First-principles data

[PBE+D3+SOC] t-elemental selenium (remark: doubtful: it relaxed to a cell whose proportions differ from the given one's by over 8%): electron band mass = 0.07 m0
[LAK] silicon monophosphide (SiP), freestanding sheet, +2% biaxial strain in its plane: electron band mass = 0.29 m0
[GGA-PBE] InGaAl2Sb4 [P-4m2], -2% uniaxial strain along [110] (remark: doubtful: the gap is so narrow that the bands may be inverted): electron band mass = 0.03 m0
[PBEsol+U] CaTiO2Se [Pmm2]: electron band mass = 0.53 m0
[r²SCAN] In4Al3P3As4 [R3m]: electron band mass = 0.09 m0
[rev-vdW-DF2] WMo3Se8 [Pmm2], +1.5% biaxial strain in the (010) plane, other dimensions held (remark: doubtful): electron band mass = 0.93 m0
[GFN1-xTB (tight binding)] GeSi2 [Imma], at 4.5 GPa (remark: doubtful: the gap is so narrow that the bands may be inverted): electron band mass = 0.37 m0
[RPBE] Li2TaNbO6 [R3], +2.4% uniaxial strain along [11-20]: electron band mass = 0.98 m0